Simulation summary

* CsRb2CoO4 (I-4m2): DFT (PBEsol) (remark: doubtful: two programs disagree under PBEsol) largest spin moment on one atom 1.855 μB
* orthorhombic BaYAgSe3 (Cmcm, orthorhombic): hybrid DFT (HSE06) calculated band gap 2.14 eV
* tetragonal Ti3Ta5 (P4/mmm, tetragonal): DFT (r2SCAN) density 12.29 g/cm³, mean distance to the nearest neighbour 2.828 Å, lattice constant a 3.317 Å, lattice constant c 12.87 Å, mean distance from the Ti site to its 8 nearest neighbours 2.856 Å
* cubic RhGe2 (Fm-3m, cubic): DFT-LDA calculated band gap 0.00 eV